With r2SCAN+U+rVV10 and HSE06, we obtain for VInSbF$_{6}$ (P3) a largest ω$_{LO}$ among the polar modes of 512 cm-1.
Calculations on Bi$_{4}$Ni$_{4}$Zr$_{3}$ (I$\bar{4}$2m) with DFT (r2SCAN) yield a largest ω$_{LO}$ among the polar modes of 239 cm-1.
Calculations on AlGaSe$_{3}$ (Cmc2$_{1}$) with r2SCAN and r2SCAN+rVV10 yield a largest ω$_{LO}$ among the polar modes of 352 cm-1.
With DFT (r2SCAN), we obtain for Au$_{2}$CaO$_{4}$ (I4$_{1}$/a) a largest ω$_{LO}$ among the polar modes of 675 cm-1.